| formula | case | functional | ΔE_ZPE of the reaction, with the products at infinite separation [eV] |
|---|---|---|---|
| otherwise clean Si(001)-2×1 with its in-plane lattice constant strained by −3.0% | reaction Cl* + H* → HCl(g) (recombinative desorption) at the two atoms of one dimer (Si-Cl and Si-H), A = 2.22 nm² per surface cell | r²SCAN+rVV10 | -0.08 |